Calculated properties

r2SCANh gives Ag2HfTeO6 in Fm-3m, cubic a calculated band gap of 3.12 eV. DFT-PBEsol gives VCo5Ga6 in Immm, orthorhombic a volume of 11.9 Å³ per atom. r2SCAN+rVV10 gives Ge3Pb2C3 in P-6m2 a density of states within about 0.2 eV of the Fermi level of 0.411 states/eV per atom. DFT-HSE06 predicts that Ag6Ge2O7 in P2_1, monoclinic (-1% uniaxial strain along [001]) has a calculated smallest direct gap of 1.414 eV, an energy relative to the unstrained cell of 0.120 meV/atom and a uniaxial stress, positive in tension of -0.300 GPa. DFT-r2SCAN gives TiNiAl4 in I2_12_12_1, orthorhombic a volume of 14.7 Å³ per atom. DFT-HSE06 gives Ba5As3 in P6_3/mcm, hexagonal (+4.5% biaxial strain in the (0001) plane, other dimensions held) a calculated band gap of 0.00 eV. DFT-HSE06 predicts that SrBiFeNbO6 in R3 (-0.75% biaxial strain in the (0001) plane) has a volume of 13.2 Å³ per atom. HSE06+BSE gives zinc-blende MgSe in F-43m (-3% biaxial strain in the (001) plane) a reflectance at 589 nm of 17.57 % and a refractive index at 589 nm of 2.443. Experimentally, unstrained MgSe (phase not stated) has a refractive index of 2.44 (at 589 nm).